Simulation summary

indium phosphide in F-43m, Al_In substitutional defect at a 30° Shockley partial with P core, Burgers vector 1/6⟨112⟩, line along ⟨110⟩, glide plane (111), core structure: glide set, with its core atoms paired along the line, one defect per 16.7 Å of line; r2SCAN; shortest interatomic distance from Al in the bulk crystal (charge state 0): 2.40 angstrom; net charge on the aluminum atom from Löwdin population analysis, for the bulk defect with total charge 0: 0.41 e; relaxation volume Ω_rel in the bulk for charge state 0: -12.1 Å³
silicon carbide in F-43m, Si-site Al at the Si core of the 90° Lomer dislocation, Burgers vector 1/2⟨110⟩, line along ⟨110⟩, glide plane (001), core structure: 5/7 ring, one defect per 12.3 Å of line; r2SCAN (remark: the crystal between the cell's cores is strongly sheared); shortest interatomic distance from Al in the bulk crystal (charge state -1): 1.97 angstrom; net charge on the aluminum atom from Löwdin population analysis, for the bulk defect with total charge -1: 0.82 e